Q: What does r²SCAN+rVV10 give for calcium tungstate (001) with a molybdenum(110) overlayer (remark: this method failed a lab check: a work of adhesion's change between two substrates)?
A: The reversible work per unit area to separate the interface into two free surfaces is 1.51 J/m^2, the Wad (capped at 2γ_metal) is 1.51 J/m^2 and the contact angle θ is 123 deg.

Task: estimate the r²SCAN+rVV10 result for Pnma YScO3(100) on I4mm BaSrTi2O6(100) [perovskite (110)].
Answer: work per unit area to separate the interface into two free surfaces 2.76 J/m^2, shortest distance across the interface 1.98 angstrom and interface dipole -0.154 eV

Task: estimate the r²SCAN+rVV10 result for a cubic thallium chloride (110)/cubic thallium bromide (110) stack.
Answer: work per unit area to separate the interface into two free surfaces 0.581 J/m^2, shortest distance across the interface 3.30 angstrom and interface dipole -0.224 eV

Q: What does r²SCAN+rVV10 give for a cubic LuPd(110)/cubic gold(110) stack?
A: The work per unit area to separate the interface into two free surfaces is 3.02 J/m^2, the shortest distance across the interface is 2.71 angstrom and the contact potential across the interface is -1.49 eV.

Task: estimate the r²SCAN+rVV10 result for tetragonal zirconia-structured zirconia(101) with a rhenium(0001) overlayer (remark: this method failed a lab check: a work of adhesion's change between two substrates).
Answer: reversible work per unit area to separate the interface into two free surfaces 1.55 J/m^2, Wad (capped at 2γ_metal) 1.55 J/m^2 and contact angle θ 121 deg

Task: estimate the r²SCAN+rVV10 result for a cubic Mo3Ge(110)/orthorhombic beryllium silicon nitride (010) stack (remark: this method failed a lab check: work of separation).
Answer: work per unit area to separate the interface into two free surfaces 2.99 J/m^2

Task: estimate the r²SCAN+rVV10 result for a rhombohedral bismuth selenide (0001)/tetragonal copper(I) sulfide (102) stack.
Answer: work per unit area to separate the interface into two free surfaces 0.513 J/m^2, shortest distance across the interface 2.43 angstrom and interface dipole -0.405 eV

Q: What does r²SCAN+rVV10 give for Pm-3m ZrRh3(110) on I-4 ZnIn2Se4(100) (remark: this method failed a lab check: work of separation)?
A: The work per unit area to separate the interface into two free surfaces is 2.06 J/m^2.

Q: What does r²SCAN+rVV10 give for a monoclinic zirconium trisulfide (001)/tetragonal lithium hydroxide (001) stack?
A: The work per unit area to separate the interface into two free surfaces is 0.242 J/m^2, the shortest distance across the interface is 2.67 angstrom and the interface dipole is 0.301 eV.

Task: estimate the r²SCAN+rVV10 result for a cubic lanthanum monosulfide (100)/cubic cadmium sulfide (100) stack (remark: this method failed a lab check: work of separation).
Answer: work per unit area to separate the interface into two free surfaces 1.51 J/m^2

Task: estimate the r²SCAN+rVV10 result for an orthorhombic Bi2Al4O9(100)/tetragonal tin dioxide (100) stack, lattice match 2.
Answer: work per unit area to separate the interface into two free surfaces 0.290 J/m^2, shortest distance across the interface 2.72 angstrom and interface dipole -1.25 eV

Q: What does r²SCAN+rVV10 give for a tetragonal copper indium diselenide (101)/orthorhombic silicon triboride (010) stack?
A: The work per unit area to separate the interface into two free surfaces is 1.94 J/m^2, the shortest distance across the interface is 2.07 angstrom and the interface dipole is -0.801 eV.

Task: estimate the r²SCAN+rVV10 result for a cubic tantalum carbide (100)/cubic Ca3BiN(100) stack (remark: this method failed a lab check: work of separation).
Answer: work per unit area to separate the interface into two free surfaces 1.29 J/m^2

Task: estimate the r²SCAN+rVV10 result for a cubic SrN2O6(111)/indium monoselenide (0001) (P-6m2) stack.
Answer: work per unit area to separate the interface into two free surfaces 0.168 J/m^2, shortest distance across the interface 3.21 angstrom and interface dipole -0.00861 eV

Q: What does r²SCAN+rVV10 give for a tetragonal magnesium fluoride (110)/orthorhombic ruthenium diantimonide (010) stack?
A: The work per unit area to separate the interface into two free surfaces is 0.210 J/m^2, the shortest distance across the interface is 2.42 angstrom and the interface dipole is -0.180 eV.

Task: estimate the r²SCAN+rVV10 result for a tetragonal indium(101)/tetragonal AlInP2(100) [zincblende (110)] stack (remark: this method failed a lab check: work of separation).
Answer: work per unit area to separate the interface into two free surfaces 0.904 J/m^2